Relaxed structures from a DFT study of SiMe3(NMe2) adsorbed on bare Nb(110)

They can include metastable forms and reference structures, such as a clean host or a free molecule. Learned potentials proposed many of the starting structures, and made any amorphous part.

A slab (C5H15NNb64Si), relaxed in r2SCAN+rVV10 with the first 32 atoms held:
86
Lattice="11.4108 0 0 -3.8036 10.7582 0 0 0 28" pbc="T T F"
Nb 0.951 1.345 5
Nb 3.804 1.345 5
Nb 6.656 1.345 5
Nb 9.509 1.345 5
Nb 0 4.034 5
Nb 2.853 4.034 5
Nb 5.705 4.034 5
Nb 8.558 4.034 5
Nb -0.951 6.724 5
Nb 1.902 6.724 5
Nb 4.755 6.724 5
Nb 7.607 6.724 5
Nb -1.902 9.413 5
Nb 0.951 9.413 5
Nb 3.804 9.413 5
Nb 6.656 9.413 5
Nb 0 0 7.329
Nb 2.853 0 7.329
Nb 5.705 0 7.329
Nb 8.558 0 7.329
Nb -0.951 2.689 7.329
Nb 1.902 2.689 7.329
Nb 4.755 2.689 7.329
Nb 7.607 2.689 7.329
Nb -1.902 5.379 7.329
Nb 0.951 5.379 7.329
Nb 3.804 5.379 7.329
Nb 6.656 5.379 7.329
Nb -2.853 8.069 7.329
Nb 0 8.069 7.329
Nb 2.853 8.069 7.329
Nb 5.705 8.069 7.329
Nb 0.954 1.345 9.646
Nb 3.803 1.349 9.645
Nb -0.006 4.041 9.645
Nb -1.901 9.412 9.65
Nb 6.66 9.404 9.641
Nb 9.505 1.348 9.656
Nb 6.652 1.358 9.662
Nb 2.851 4.045 9.681
Nb 8.548 4.039 9.674
Nb 5.689 4.057 9.696
Nb -0.94 6.72 9.654
Nb 1.911 6.72 9.688
Nb 4.76 6.706 9.7
Nb 7.611 6.711 9.662
Nb 0.957 9.408 9.66
Nb 3.801 9.403 9.657
Nb 1.904 2.685 11.847
Nb 5.737 8.04 11.818
Nb 2.846 0.013 11.884
Nb 8.543 0.002 11.889
Nb 7.67 2.646 11.891
Nb -0.933 2.685 11.899
Nb 4.726 2.725 11.859
Nb -1.873 5.367 11.891
Nb 0.916 5.398 11.881
Nb -2.846 8.057 11.877
Nb -0.034 8.093 11.912
Nb 2.796 8.107 11.906
Nb -3.799 10.744 11.885
Nb 1.919 10.75 11.889
Nb 6.661 5.367 12.02
Nb 3.785 5.383 12.179
H 6.965 4.452 14.225
H 6.503 6.206 14.287
H 2.82 7.586 14.383
H 1.464 5.658 14.544
H 4.233 2.554 14.553
N 3.584 5.617 14.617
H 4.572 7.508 14.712
H 2.161 4.042 14.793
C 6.547 5.258 14.859
C 2.262 5.095 15.05
C 3.605 7.061 14.952
C 4.576 2.935 15.523
Si 4.887 4.767 15.555
H 7.293 5.435 15.639
H 5.499 2.401 15.766
H 3.381 7.229 16.013
H 2.116 5.227 16.131
H 3.821 2.65 16.26
C 4.825 5.348 17.334
H 5.151 6.383 17.45
H 3.838 5.246 17.789
H 5.512 4.724 17.913

A slab (C5H15NNb64Si), relaxed in r2SCAN+rVV10 with the first 32 atoms held:
86
Lattice="11.4108 0 0 -3.8036 10.7582 0 0 0 28" pbc="T T F"
Nb 0.951 1.345 5
Nb 3.804 1.345 5
Nb 6.656 1.345 5
Nb 9.509 1.345 5
Nb 0 4.034 5
Nb 2.853 4.034 5
Nb 5.705 4.034 5
Nb 8.558 4.034 5
Nb -0.951 6.724 5
Nb 1.902 6.724 5
Nb 4.755 6.724 5
Nb 7.607 6.724 5
Nb -1.902 9.413 5
Nb 0.951 9.413 5
Nb 3.804 9.413 5
Nb 6.656 9.413 5
Nb 0 0 7.329
Nb 2.853 0 7.329
Nb 5.705 0 7.329
Nb 8.558 0 7.329
Nb -0.951 2.689 7.329
Nb 1.902 2.689 7.329
Nb 4.755 2.689 7.329
Nb 7.607 2.689 7.329
Nb -1.902 5.379 7.329
Nb 0.951 5.379 7.329
Nb 3.804 5.379 7.329
Nb 6.656 5.379 7.329
Nb -2.853 8.069 7.329
Nb 0 8.069 7.329
Nb 2.853 8.069 7.329
Nb 5.705 8.069 7.329
Nb 0.954 1.344 9.646
Nb 3.803 1.348 9.645
Nb -0.007 4.04 9.645
Nb -1.901 9.411 9.65
Nb 6.659 9.404 9.641
Nb 9.504 1.347 9.656
Nb 6.652 1.357 9.662
Nb 2.851 4.043 9.681
Nb 8.547 4.039 9.674
Nb 5.689 4.056 9.695
Nb -0.941 6.719 9.654
Nb 1.911 6.719 9.688
Nb 4.76 6.706 9.699
Nb 7.61 6.711 9.662
Nb 0.957 9.407 9.661
Nb 3.801 9.402 9.657
Nb 1.903 2.683 11.845
Nb 5.734 8.04 11.819
Nb 2.846 0.012 11.884
Nb 8.542 -0.001 11.89
Nb 7.67 2.646 11.892
Nb -0.935 2.684 11.899
Nb 4.728 2.723 11.86
Nb -1.875 5.366 11.891
Nb 0.915 5.396 11.879
Nb -2.847 8.056 11.876
Nb -0.034 8.092 11.912
Nb 2.797 8.103 11.907
Nb 1.919 10.748 11.889
Nb 7.611 10.743 11.885
Nb 6.66 5.368 12.02
Nb 3.786 5.379 12.179
H 6.988 4.476 14.231
H 6.486 6.219 14.278
H 2.788 7.549 14.391
H 4.268 2.536 14.546
H 1.461 5.597 14.543
N 3.582 5.591 14.618
H 4.54 7.496 14.724
H 2.185 3.992 14.786
C 6.549 5.277 14.858
C 2.268 5.046 15.047
C 3.58 7.034 14.96
C 4.616 2.92 15.514
Si 4.897 4.756 15.552
H 7.29 5.477 15.637
H 5.549 2.4 15.745
H 3.351 7.193 16.021
H 2.119 5.172 16.128
H 3.872 2.62 16.258
C 4.827 5.329 17.333
H 5.134 6.369 17.454
H 3.843 5.207 17.789
H 5.526 4.715 17.908

A slab (C5H15NNb64Si), relaxed in r2SCAN+rVV10 with the first 32 atoms held:
86
Lattice="11.4108 0 0 -3.8036 10.7582 0 0 0 28" pbc="T T F"
Nb 0.951 1.345 5
Nb 3.804 1.345 5
Nb 6.656 1.345 5
Nb 9.509 1.345 5
Nb 0 4.034 5
Nb 2.853 4.034 5
Nb 5.705 4.034 5
Nb 8.558 4.034 5
Nb -0.951 6.724 5
Nb 1.902 6.724 5
Nb 4.755 6.724 5
Nb 7.607 6.724 5
Nb -1.902 9.413 5
Nb 0.951 9.413 5
Nb 3.804 9.413 5
Nb 6.656 9.413 5
Nb 0 0 7.329
Nb 2.853 0 7.329
Nb 5.705 0 7.329
Nb 8.558 0 7.329
Nb -0.951 2.689 7.329
Nb 1.902 2.689 7.329
Nb 4.755 2.689 7.329
Nb 7.607 2.689 7.329
Nb -1.902 5.379 7.329
Nb 0.951 5.379 7.329
Nb 3.804 5.379 7.329
Nb 6.656 5.379 7.329
Nb -2.853 8.069 7.329
Nb 0 8.069 7.329
Nb 2.853 8.069 7.329
Nb 5.705 8.069 7.329
Nb 9.508 1.346 9.65
Nb 0.948 1.354 9.641
Nb 7.614 6.718 9.646
Nb 3.804 9.409 9.645
Nb 6.654 9.413 9.647
Nb 3.807 1.356 9.657
Nb 6.65 1.351 9.661
Nb -0.003 4.047 9.662
Nb 5.696 4.038 9.688
Nb 8.548 4.038 9.655
Nb 2.847 4.052 9.699
Nb -0.94 6.718 9.674
Nb 1.919 6.702 9.695
Nb 4.756 6.714 9.682
Nb -1.897 9.411 9.656
Nb 0.956 9.4 9.662
Nb 1.873 2.717 11.819
Nb 5.703 8.074 11.845
Nb -0.004 0.014 11.885
Nb 2.868 0 11.89
Nb 5.688 0.009 11.889
Nb 4.811 2.655 11.908
Nb 7.641 2.666 11.912
Nb 10.454 2.701 11.876
Nb 6.691 5.362 11.879
Nb 9.482 5.392 11.891
Nb 2.878 8.034 11.86
Nb -0.063 8.111 11.892
Nb 8.542 8.074 11.899
Nb 4.761 10.745 11.884
Nb 0.946 5.389 12.02
Nb 3.821 5.378 12.179
H 0.615 6.272 14.237
H 1.125 4.531 14.275
H 4.825 3.208 14.391
H 6.147 5.164 14.543
H 3.338 8.215 14.546
N 4.027 5.164 14.618
H 3.073 3.256 14.725
H 5.42 6.766 14.786
C 1.058 5.47 14.859
C 4.032 3.721 14.96
C 5.339 5.712 15.046
C 2.986 7.833 15.513
H 0.32 5.263 15.639
Si 2.709 5.996 15.552
H 2.051 8.351 15.739
H 4.262 3.563 16.022
H 5.489 5.587 16.128
H 3.726 8.136 16.258
C 2.783 5.425 17.334
H 2.479 4.384 17.456
H 3.768 5.551 17.788
H 2.083 6.038 17.91

A slab (C5H15NNb64Si), relaxed in r2SCAN+rVV10 with the first 32 atoms held:
86
Lattice="11.4108 0 0 -3.8036 10.7582 0 0 0 28" pbc="T T F"
Nb 0.951 1.345 5
Nb 3.804 1.345 5
Nb 6.656 1.345 5
Nb 9.509 1.345 5
Nb 0 4.034 5
Nb 2.853 4.034 5
Nb 5.705 4.034 5
Nb 8.558 4.034 5
Nb -0.951 6.724 5
Nb 1.902 6.724 5
Nb 4.755 6.724 5
Nb 7.607 6.724 5
Nb -1.902 9.413 5
Nb 0.951 9.413 5
Nb 3.804 9.413 5
Nb 6.656 9.413 5
Nb 0 0 7.329
Nb 2.853 0 7.329
Nb 5.705 0 7.329
Nb 8.558 0 7.329
Nb -0.951 2.689 7.329
Nb 1.902 2.689 7.329
Nb 4.755 2.689 7.329
Nb 7.607 2.689 7.329
Nb -1.902 5.379 7.329
Nb 0.951 5.379 7.329
Nb 3.804 5.379 7.329
Nb 6.656 5.379 7.329
Nb -2.853 8.069 7.329
Nb 0 8.069 7.329
Nb 2.853 8.069 7.329
Nb 5.705 8.069 7.329
Nb 8.555 4.033 9.644
Nb -0.949 6.724 9.649
Nb 4.747 6.728 9.646
Nb 7.608 6.721 9.646
Nb -1.892 9.413 9.641
Nb 3.822 1.346 9.699
Nb 9.495 1.345 9.662
Nb 0.96 1.351 9.656
Nb 6.63 1.353 9.696
Nb 0.008 4.03 9.66
Nb 2.86 4.027 9.688
Nb 5.696 4.032 9.681
Nb 1.909 6.716 9.655
Nb 0.963 9.415 9.662
Nb 3.795 9.422 9.675
Nb 6.652 9.417 9.656
Nb 6.663 5.378 11.844
Nb -0.915 10.74 11.819
Nb -0.006 0.015 11.889
Nb -0.936 2.676 11.889
Nb 1.85 2.731 11.907
Nb 7.568 2.702 11.861
Nb 0.917 5.403 11.912
Nb 3.775 5.407 11.879
Nb 9.495 5.38 11.884
Nb 2.874 8.047 11.891
Nb -2.837 8.069 11.885
Nb 0.013 8.067 11.876
Nb 5.715 8.056 11.899
Nb 4.816 10.713 11.892
Nb 5.715 0.001 12.02
Nb 4.749 2.705 12.179
H 2.86 10.738 14.232
H 1.05 10.635 14.279
H 2.37 2.924 14.392
H 7.582 3.21 14.54
H 3.77 4.825 14.541
N 4.481 2.827 14.616
H 3.003 1.29 14.723
H 5.524 4.677 14.783
C 5.763 0.132 14.858
C 3.12 2.348 14.96
C 4.558 4.247 15.044
Si 5.707 1.865 15.548
C 7.346 2.741 15.504
H 2.016 10.128 15.641
H 8.15 2.031 15.718
H 2.896 2.511 16.022
H 4.39 4.347 16.126
H 7.388 3.533 16.257
C 5.149 1.743 17.33
H 4.27 1.108 17.455
H 4.939 2.713 17.786
H 5.961 1.289 17.904

A slab (C5H15NNb64Si), relaxed in r2SCAN+rVV10 with the first 32 atoms held:
86
Lattice="11.4108 0 0 -3.8036 10.7582 0 0 0 28" pbc="T T F"
Nb 0.951 1.345 5
Nb 3.804 1.345 5
Nb 6.656 1.345 5
Nb 9.509 1.345 5
Nb 0 4.034 5
Nb 2.853 4.034 5
Nb 5.705 4.034 5
Nb 8.558 4.034 5
Nb -0.951 6.724 5
Nb 1.902 6.724 5
Nb 4.755 6.724 5
Nb 7.607 6.724 5
Nb -1.902 9.413 5
Nb 0.951 9.413 5
Nb 3.804 9.413 5
Nb 6.656 9.413 5
Nb 0 0 7.329
Nb 2.853 0 7.329
Nb 5.705 0 7.329
Nb 8.558 0 7.329
Nb -0.951 2.689 7.329
Nb 1.902 2.689 7.329
Nb 4.755 2.689 7.329
Nb 7.607 2.689 7.329
Nb -1.902 5.379 7.329
Nb 0.951 5.379 7.329
Nb 3.804 5.379 7.329
Nb 6.656 5.379 7.329
Nb -2.853 8.069 7.329
Nb 0 8.069 7.329
Nb 2.853 8.069 7.329
Nb 5.705 8.069 7.329
Nb 3.803 9.413 9.647
Nb 0.959 1.342 9.676
Nb 3.805 1.345 9.661
Nb 6.651 1.348 9.652
Nb 9.505 1.355 9.668
Nb 0.002 4.036 9.689
Nb 2.849 4.036 9.67
Nb 5.699 4.036 9.657
Nb 8.557 4.037 9.659
Nb -0.948 6.72 9.672
Nb 1.898 6.716 9.673
Nb 4.758 6.721 9.651
Nb 7.609 6.725 9.658
Nb -1.899 9.41 9.658
Nb 0.951 9.41 9.651
Nb 6.658 9.413 9.655
Nb 8.53 0.01 11.873
Nb 1.952 2.66 11.893
Nb 4.769 2.676 11.91
Nb 7.584 2.693 11.895
Nb 10.431 2.701 11.911
Nb 3.824 5.374 11.881
Nb 6.646 5.39 11.905
Nb 9.482 5.392 11.879
Nb -0.014 8.085 11.889
Nb 2.861 8.066 11.86
Nb 5.708 8.065 11.898
Nb 8.519 8.098 11.908
Nb -3.78 10.733 11.885
Nb -0.91 10.725 11.905
Nb 1.912 10.752 11.902
Nb 0.951 5.391 12.002
H -0.266 1.998 14.002
H 0.039 5.833 14.142
H 1.706 5.158 14.438
H 2.072 2.519 14.589
C 0.828 5.64 14.901
C -0.546 2.033 15.105
H 9.839 2.387 15.184
H 9.172 4.659 15.34
H 1.152 6.615 15.271
H 10.908 0.981 15.412
C 1.741 2.408 15.648
N 0.377 2.843 15.834
H 1.856 1.347 15.897
Si 0.082 4.517 16.223
H 2.433 2.987 16.261
C 9.658 4.804 16.31
H -1.948 5.837 16.613
H 9.172 4.147 17.035
H 2.004 4.792 17.789
C 0.919 4.902 17.844
H 0.715 5.936 18.134
H 0.554 4.249 18.639

A slab (C5H15NNb64Si), relaxed in rev-vdW-DF2 with the first 32 atoms held:
86
Lattice="11.4062 0 0 -3.8021 10.7539 0 0 0 27.9888" pbc="T T F"
Nb 0.951 1.345 4.998
Nb 3.803 1.345 4.998
Nb 6.653 1.345 4.998
Nb 9.505 1.345 4.998
Nb 0 4.032 4.998
Nb 2.852 4.032 4.998
Nb 5.703 4.032 4.998
Nb 8.555 4.032 4.998
Nb -0.951 6.721 4.998
Nb 1.901 6.721 4.998
Nb 4.753 6.721 4.998
Nb 7.604 6.721 4.998
Nb -1.901 9.409 4.998
Nb 0.951 9.409 4.998
Nb 3.803 9.409 4.998
Nb 6.653 9.409 4.998
Nb 0 0 7.326
Nb 2.852 0 7.326
Nb 5.703 0 7.326
Nb 8.555 0 7.326
Nb -0.951 2.688 7.326
Nb 1.901 2.688 7.326
Nb 4.753 2.688 7.326
Nb 7.604 2.688 7.326
Nb -1.901 5.377 7.326
Nb 0.951 5.377 7.326
Nb 3.803 5.377 7.326
Nb 6.653 5.377 7.326
Nb -2.852 8.066 7.326
Nb 0 8.066 7.326
Nb 2.852 8.066 7.326
Nb 5.703 8.066 7.326
Nb 0.955 1.345 9.654
Nb 3.805 1.346 9.655
Nb 9.502 1.347 9.661
Nb 6.65 1.353 9.667
Nb -0.003 4.038 9.654
Nb 2.856 4.04 9.686
Nb 8.544 4.036 9.673
Nb 5.686 4.051 9.69
Nb -0.94 6.718 9.664
Nb 1.912 6.714 9.69
Nb 4.753 6.709 9.695
Nb 7.603 6.715 9.661
Nb -1.899 9.408 9.659
Nb 0.957 9.401 9.666
Nb 3.796 9.405 9.657
Nb 6.655 9.404 9.652
Nb 5.719 8.051 11.847
Nb 2.849 0.007 11.895
Nb 8.544 0 11.896
Nb -0.947 2.692 11.901
Nb 1.914 2.682 11.855
Nb 4.744 2.705 11.885
Nb 7.651 2.653 11.902
Nb -1.879 5.367 11.896
Nb 0.918 5.394 11.892
Nb 6.645 5.377 11.946
Nb -0.024 8.083 11.919
Nb 2.815 8.093 11.904
Nb 8.553 8.063 11.889
Nb -3.796 10.748 11.892
Nb 1.912 10.744 11.898
Nb 3.801 5.371 12.169
H 6.929 4.559 14.319
H 2.759 7.562 14.38
H 1.411 5.618 14.474
H 4.28 2.52 14.558
N 3.538 5.591 14.639
H 6.565 6.285 14.679
H 2.116 3.996 14.76
H 4.514 7.496 14.755
C 2.2 5.059 15.018
C 3.539 7.04 14.975
C 6.526 5.258 15.083
C 4.537 2.895 15.566
Si 4.816 4.742 15.643
H 5.458 2.374 15.875
H 7.236 5.22 15.927
H 3.283 7.211 16.038
H 1.998 5.196 16.099
H 3.727 2.58 16.242
C 4.623 5.289 17.435
H 4.922 6.335 17.595
H 3.604 5.157 17.826
H 5.289 4.662 18.05

A slab (C5H15NNb64Si), relaxed in vdW-DF2 with the first 32 atoms held:
86
Lattice="11.7131 0 0 -3.9044 11.0433 0 0 0 28.742" pbc="T T F"
Nb 0.976 1.381 5.133
Nb 3.905 1.381 5.133
Nb 6.832 1.381 5.133
Nb 9.761 1.381 5.133
Nb 0 4.141 5.133
Nb 2.929 4.141 5.133
Nb 5.856 4.141 5.133
Nb 8.785 4.141 5.133
Nb -0.976 6.902 5.133
Nb 1.952 6.902 5.133
Nb 4.881 6.902 5.133
Nb 7.809 6.902 5.133
Nb -1.952 9.662 5.133
Nb 0.976 9.662 5.133
Nb 3.905 9.662 5.133
Nb 6.832 9.662 5.133
Nb 0 0 7.523
Nb 2.929 0 7.523
Nb 5.856 0 7.523
Nb 8.785 0 7.523
Nb -0.976 2.76 7.523
Nb 1.952 2.76 7.523
Nb 4.881 2.76 7.523
Nb 7.809 2.76 7.523
Nb -1.952 5.521 7.523
Nb 0.976 5.521 7.523
Nb 3.905 5.521 7.523
Nb 6.832 5.521 7.523
Nb -2.929 8.283 7.523
Nb 0 8.283 7.523
Nb 2.929 8.283 7.523
Nb 5.856 8.283 7.523
Nb 0.979 1.382 9.912
Nb 3.906 1.382 9.912
Nb 6.83 1.386 9.923
Nb 9.759 1.381 9.918
Nb -0.002 4.146 9.912
Nb 5.843 4.15 9.935
Nb 8.778 4.141 9.922
Nb -0.97 6.901 9.921
Nb 1.961 6.895 9.938
Nb 4.874 6.889 9.949
Nb 7.808 6.899 9.912
Nb -1.952 9.662 9.917
Nb 0.979 9.657 9.921
Nb 3.899 9.662 9.912
Nb 6.832 9.659 9.913
Nb 2.938 4.15 9.95
Nb 2.926 0.001 12.206
Nb 8.778 0.001 12.209
Nb 7.851 2.732 12.214
Nb 1.962 2.756 12.166
Nb 4.881 2.764 12.198
Nb 10.731 2.767 12.209
Nb -1.944 5.517 12.209
Nb 0.945 5.537 12.189
Nb 6.829 5.519 12.195
Nb -0.028 8.301 12.223
Nb 2.904 8.304 12.188
Nb 5.865 8.272 12.167
Nb 8.782 8.282 12.207
Nb -3.9 11.04 12.201
Nb 1.96 11.035 12.208
Nb 3.924 5.507 12.46
H 1.526 5.724 14.941
H 5.29 2.767 14.981
H 2.915 7.686 14.967
H 6.877 5.606 15.071
N 3.632 5.702 15.306
H 2.17 4.138 15.393
H 4.637 7.594 15.369
C 2.242 5.207 15.59
C 3.657 7.177 15.593
H 3.861 2.533 15.995
C 4.856 2.983 15.963
C 6.559 5.589 16.118
Si 4.852 4.826 16.357
H 6.614 6.614 16.496
H 1.942 5.404 16.628
H 3.402 7.395 16.64
H 5.476 2.465 16.702
H 7.296 4.994 16.667
C 4.362 5.026 18.181
H 3.417 4.532 18.416
H 4.281 6.072 18.485
H 5.133 4.565 18.806
